Calculated properties

Crystal	Symmetry	Case	Method	Remark	ΔE_f [eV atom⁻¹]
ordered Cs0.75Rb0.25CO	Amm2	-	DFT (PBEsol)	-	-0.88
N1 P3 Ru2	Pm	-	MACE-MPA-0 (machine-learned potential)	-	-0.25
Ag2 Se2 Si1 Te2 Zn1	Fmm2	-	PET-OMAD-S (machine-learned potential)	-	-0.19
CaRhZn2	Cmcm	-	PET-OMat-S (machine-learned potential)	-	-0.41
Ca6Cu2N4SO	I4/mmm	-	MACE-MPA-0 (machine-learned potential)	-	-1.09
BaPdBiSb	Cmcm	-	optB88-vdW	doubtful: it includes the strain energy of another functional's geometry	-0.61
Br2 I2 Ra1	P1	-	MS2	doubtful: it includes the strain energy of another functional's geometry	-1.38
As2 Cu1 Se1	P3m1	-	OFR2	doubtful: it includes the strain energy of another functional's geometry	-0.06
Au1 S1 Se2 Sr1 Y1	Pm	-	hybrid DFT (HSE06)	-	-1.66
Mo3 Nb1 Ta2	P4/mmm	-	hybrid DFT (HSE06)	doubtful: it includes the strain energy of another functional's geometry	-0.18
Ni2 Si2 Zr1	P4/nmm	-	hybrid DFT (HSE06)	doubtful: it includes the strain energy of another functional's geometry	-0.87
ordered Cd0.5Zn0.5GeAs2	I-4	-	PET-OMAD-S (machine-learned potential)	-	-0.08
Al1 Cu3 Ni1	R3m	-	MS1	doubtful: it includes the strain energy of another functional's geometry	0.00
Mn4 Nb1 Zr1	P-3m1	-	DFT (PBEsol)	-	-0.21
Co1 Ni2 W1	I4/mmm	-	PET-OMat-S (machine-learned potential)	-	-0.07
Zn2CdHgTe4	I-42m	-	PBEsol+D3	doubtful: it includes the strain energy of another functional's geometry	-0.18
Po3 Ra1	P4/mbm	-	DFT (r2SCAN)	-	-0.90
delta-gallium selenide	-	2D sheet, 1 monolayer	r2SCAN+D3(BJ)	-	-0.63
As1 P1 Sr1 Tl2	P1	-	DFT (r2SCAN)	-	-0.50
Ba1 Bi1 Cl6 Li1	P312	-	AM05	doubtful: it includes the strain energy of another functional's geometry	-1.67
La8Bi2AsP3Te2	C2/m	-	r2SCAN+SOC	doubtful: it includes the strain energy of another functional's geometry	-1.73
Pt3Au2Cu4	C2/m	-	OFR2	doubtful: it includes the strain energy of another functional's geometry	-0.08
Co1 Ir2 Mo2 Si4	Imm2	-	DFT (PBEsol)	-	-0.39
Hf1 Ir2 Sc2	P-3m1	-	optB88-vdW	doubtful: it includes the strain energy of another functional's geometry	-0.93